DFT results

According to DD-r2SCAN, a Co interstitial in monoclinic hafnium dioxide (space group P21/c) (net magnetization 1 μB (q = -2), 0 μB (q = -3)) (remark: one charge is never the lowest (negative U); may be a broken-symmetry spin state; the host also self-traps holes; such values missed their lab check) has an E_em for hole capture at q = -3 (vertical, if radiative) of 5.13 eV.
According to hybrid DFT (HSE06), Ir on Si's site in beta-Si3N4 (space group P63/m) (net spin 0 μB at charge -3 and 1 μB at charge -4) (remark: an unsure charge correction; such energies were too low in their lab check) has a vertical emission energy for radiative capture of an electron by the defect in charge state -3 of 0.17 eV, a Franck-Condon photoionization energy for electron release from charge -4 of 2.45 eV, an E_em for hole capture at q = -4 (vertical, if radiative) of 3.32 eV and a vertical absorption energy for exciting a valence band electron to the defect at charge -3 of 5.60 eV.
At the DFT (r2SCAN) level, a Sn–vacancy defect pair (Sn(Si)–V(O)) in alpha-quartz silicon(IV) oxide (space group P3221) (net magnetization 1 μB (q = +1), 0 μB (q = 0)) (remark: one charge is never the lowest (negative U); such energies were too low in their lab check) shows a vertical emission energy for radiative capture of an electron by the defect in charge state +1 of 3.30 eV and a vertical absorption energy for exciting a valence band electron to the defect at charge +1 of 3.31 eV.
According to HISS, a Be–H defect pair (Be(Si)–H(i)) in 4H-carborundum (Si k-site, spin moment 1 μB at q = 0, 0 μB at q = -1, not the ground-state structure at q = -1 but a metastable one) (remark: such values missed their lab check) has a vertical emission energy for radiative capture of an electron by the defect in charge state 0 of 2.41 eV and a vertical absorption energy for exciting a valence band electron to the defect at charge 0 of 1.27 eV.
At the DFT (r2SCAN) level, a Zn interstitial in diamond cubic elemental silicon (space group Fd-3m) (net magnetization 0 μB (q = +2), 1 μB (q = +1)) (remark: such energies were too low in their lab check) shows a vertical emission energy for radiative capture of an electron by the defect in charge state +2 of 0.75 eV and a Franck-Condon photoionization energy for electron release from charge +1 of 0.77 eV.